Within r2SCAN, TlOs2O4(PO4) [P1] is found to have a ρ of 7.58 g/cm^3, a decomposition energy ΔE_d (compound minus competing phases) of 12 meV per atom, an atomisation energy per atom of 5.15 eV atom⁻¹ and a D(E_F) of 0.11 per eV per atom. TaPaN₃ [Pnma] was studied in r2SCAN, where its ρ equals 12.81 g/cm^3, its decomposition energy ΔE_d (compound minus competing phases) equals 160 meV per atom, its atomisation energy per atom equals 7.22 eV atom⁻¹ and its D(E_F) equals 0.28 per eV per atom. Within PBE, MgLa₂SiS₆ [P2₁/c] is found to have a ρ of 4.09 g/cm^3, a decomposition energy ΔE_d (compound minus competing phases) of 116 meV per atom and an atomisation energy per atom of 4.80 eV atom⁻¹. SnCoSc [I4/mmm] was studied in r2SCAN, where its ρ equals 6.49 g/cm^3, its atomisation energy per atom equals 4.44 eV atom⁻¹ and its D(E_F) equals 0.318 per eV per atom.